Calculated properties

[r²SCAN] iron palladium hydride Fe4Pd3H3 (space group R3, rhombohedral): volume per atom = 10 Å3/atom